According to r2SCAN+rVV10, W2Ga5 (space group P4/mbm) has a calculated density of 10.78 g/cm³, a cohesive energy per atom of 4.53 eV per atom and a DOS(E_F) of 0.389 per eV per atom.

At the rev-vdW-DF2 level, BiTe4 (space group R-3m) shows a calculated density of 7.20 g/cm³, an energy relative to competing phases of 67 meV/atom and a DOS(E_F) of 0.61 per eV per atom.

According to optB88-vdW, Hf2WTe2 (space group I4/mmm) has a calculated density of 11.17 g/cm³, an energy relative to competing phases of 141 meV/atom and a DOS(E_F) of 0.54 per eV per atom.

According to r²SCAN, PtSc6N4 (space group I4/mmm) has a calculated density of 5.78 g/cm³, an energy relative to competing phases of 49 meV/atom, a cohesive energy per atom of 6.28 eV per atom and a DOS(E_F) of 0.25 per eV per atom.

At the r2SCAN+rVV10 level, ZnIrSbS2 (space group Pca2_1) shows a calculated density of 7.91 g/cm³, an energy relative to competing phases of 63 meV/atom and a cohesive energy per atom of 4.33 eV per atom.

According to r²SCAN, Pd3Au2Cd (space group P4/nmm) has a calculated density of 13.91 g/cm³, an energy relative to competing phases of 7 meV/atom, a cohesive energy per atom of 3.64 eV per atom and a DOS(E_F) of 0.24 per eV per atom.

At the r²SCAN level, LiZn2InS4 (space group I-42m) shows a calculated density of 3.77 g/cm³, an energy relative to competing phases of 9 meV/atom and a cohesive energy per atom of 3.39 eV per atom.

At the r²SCAN level, Sn5SeS4 (space group Cmc2_1) shows a calculated density of 5.03 g/cm³, an energy relative to competing phases of 8 meV/atom and a cohesive energy per atom of 3.54 eV per atom.

At the r²SCAN level, Li5Ag2As (space group P4/mmm) shows a calculated density of 4.42 g/cm³, an energy relative to competing phases of 105 meV/atom, a cohesive energy per atom of 2.45 eV per atom and a DOS(E_F) of 0.18 per eV per atom.

According to r²SCAN, Sc2GeS5 (space group Imm2) has a calculated density of 3.07 g/cm³, an energy relative to competing phases of 34 meV/atom and a cohesive energy per atom of 4.83 eV per atom.

According to r2SCAN+U, Fe2O(PO4) (space group C2/c) has a calculated density of 4.11 g/cm³ and an energy relative to competing phases of 2 meV/atom. Measurements on Fe2O(PO4) (α, Pnma) find a density of 4.039 g/cm³ (single crystal).

At the r²SCAN level, Hf2CdN (space group P6_3/mmc) shows a calculated density of 12.00 g/cm³, an energy relative to competing phases of 2 meV/atom, a cohesive energy per atom of 5.72 eV per atom and a DOS(E_F) of 0.33 per eV per atom.

According to r2SCAN+U, Pb8Cu2O9 (space group P1) has a calculated density of 8.08 g/cm³ and an energy relative to competing phases of 80 meV/atom.

At the r²SCAN level, TaNb4Cd5 (space group Amm2) shows a calculated density of 9.48 g/cm³, an energy relative to competing phases of 46 meV/atom, a cohesive energy per atom of 3.86 eV per atom and a DOS(E_F) of 0.66 per eV per atom.

According to r²SCAN, YInO2 (space group R3m) has a calculated density of 5.41 g/cm³, an energy relative to competing phases of 292 meV/atom and a cohesive energy per atom of 5.56 eV per atom.

According to r²SCAN, NaMgBi (space group Pbca) has a calculated density of 5.09 g/cm³, an energy relative to competing phases of 59 meV/atom and a cohesive energy per atom of 2.16 eV per atom.

According to r2SCAN+rVV10, Rb2Sn5As6 (space group I-43m) has a calculated density of 4.71 g/cm³, an energy relative to competing phases of 239 meV/atom and a cohesive energy per atom of 2.97 eV per atom.

According to r²SCAN, AlSiO2N (space group Pca2_1) has a calculated density of 2.69 g/cm³, an energy relative to competing phases of 44 meV/atom and a cohesive energy per atom of 6.27 eV per atom.

At the r²SCAN level, Ca4GeSi3N8 (space group P-4) shows a calculated density of 3.63 g/cm³, an energy relative to competing phases of 20 meV/atom and a cohesive energy per atom of 5.30 eV per atom.

At the r2SCAN+U level, Cr2TiV2O10 (space group Pm) shows a calculated density of 4.08 g/cm³ and an energy relative to competing phases of 17 meV/atom.

According to r²SCAN, La3AlTiTe7 (space group P63) has a calculated density of 5.95 g/cm³, an energy relative to competing phases of -6 meV/atom and a cohesive energy per atom of 4.45 eV per atom.

According to r²SCAN, Fe5SiB2 (space group I4/mcm) has a calculated density of 6.92 g/cm³, an energy relative to competing phases of -3 meV/atom, a cohesive energy per atom of 5.31 eV per atom and a DOS(E_F) of 0.52 per eV per atom.

At the r2SCAN+rVV10 level, Mg4HgZn3Te8 (space group P-4) shows a calculated density of 4.99 g/cm³, an energy relative to competing phases of 17 meV/atom and a cohesive energy per atom of 2.79 eV per atom.

At the rVV10 level, In2MoS2 (space group P6_3/mmc) shows a calculated density of 5.65 g/cm³, an energy relative to competing phases of 48 meV/atom and a DOS(E_F) of 0.32 per eV per atom.